Computed values

- IrRh3Cu3 (P63/m), (0001) facet, thickness t = 6.5 Å: r2SCAN+SOC calculated electronic band gap 0.00 eV
- Ag2InGaS4 (C2/m): SG4 calculated electronic band gap 0.80 eV
- Ir3Rh, (111) surface slab, slab thickness of about 9 Å: PBEsol calculated electronic band gap 0.00 eV
- TeAsCl (P3m1), two-dimensional (2D) nanosheet, thickness of 3 layers: HSE06+D3(BJ) calculated electronic band gap 0.00 eV